Simulation summary

Task: estimate the PBEsol+DMFT result for the (110) facet of tetragonal ZnRhHf2 (P4/mmm) (4.6 Å slab).
Answer: calculated VBM–CBM gap 0.0 eV

Q: What does r²SCAN give for Mn2VCr3W2O16 (Imm2) (remark: not the ground state)?
A: The calculated VBM–CBM gap is 0.0 eV.

Q: What does HISS give for the (010) facet of monoclinic Hg2CdSe3 (Cc) (19.5 Å slab)?
A: The calculated VBM–CBM gap is 1.2 eV.

Task: estimate the HSE12s result for the (110) facet of tetragonal PtTa (P4/nmm) (14.2 Å slab).
Answer: calculated VBM–CBM gap 0.0 eV
When bulk PtTa (phase not stated) is measured, the band gap is 0 eV (a metal, no gap).

Task: estimate the r²SCAN result for monoclinic silver nickel oxide (C2/c).
Answer: calculated VBM–CBM gap 0.0 eV

Q: What does HSE06 give for In3Ga4AlAs8 (Pm)?
A: The calculated VBM–CBM gap is 0.7 eV.

Q: What does HSE06 give for the (100) facet of orthorhombic silver gallium disulfide (Pmn21) (7.8 Å slab)?
A: The calculated VBM–CBM gap is 2.6 eV.
As measured, bulk AgGaS2 (chalcopyrite, I-42d) has a band gap of 2.7 eV (298 K).

Task: estimate the r²SCAN result for the (11-20) surface of RuIrPd (P3m1) (4.1 Å film).
Answer: calculated VBM–CBM gap 0.0 eV